DFT results

[r2SCAN+rVV10] antipolar Pbca phase of Hf0.5Zr0.5O2 with Y substituted on 6.25% of the cation sites and 1.56% of the O sites vacant for charge compensation, clamped to the polar phase's (001) plane at +2% biaxial strain, in its own lowest orientation, one quasi-random Hf15Zr15Y2O63 cell: effective coordination number of O = 3.4, d_mean(O), bond length = 2.154 angstrom
[r2SCAN+rVV10] tetragonal (P42/nmc) Hf0.5Zr0.5O2:Pb with Pb at a cation-site fraction of 6.25% and compensating V_O at an O-site fraction of 3.12%, stress-free, one quasi-random Hf15Zr15Pb2O62 cell (remark: the tetragonal cell is distorted, and is tetragonal only on average): effective coordination number of O = 3.4, d_mean(O), bond length = 2.146 angstrom
[r2SCAN+rVV10] antipolar Pbca phase of Hf0.5Zr0.5O2 with Sc substituted on 6.25% of the cation sites and 1.56% of the O sites vacant for charge compensation, clamped to the polar phase's (111) plane at -1% biaxial strain, in its own lowest orientation, one quasi-random Hf15Zr15Sc2O63 cell: effective coordination number of O = 3.4, d_mean(O), bond length = 2.130 angstrom
[r2SCAN+rVV10] polar orthorhombic (Pca21) Hf0.5Zr0.5O2 with Ge on 6.25% of the cation sites, clamped to the polar phase's (001) plane at +3% biaxial strain, in its own lowest orientation, one quasi-random Hf15Zr15Ge2O64 cell (remark: the best-oriented polar phase is strongly distorted): effective coordination number of O = 3.0, d_mean(O), bond length = 2.099 angstrom